First-principles data

BN in F-43m, C on N's site next to C on N's site, charge -1, spin 1/2, about C2v symmetry by DD-PBE0 on HSE06 geometries -> total spin-up minus spin-down population of the B atoms 0.28 electrons, total spin-up minus spin-down population of the C atoms 0.50 electrons, total spin-up minus spin-down population of the N atoms 0.22 electrons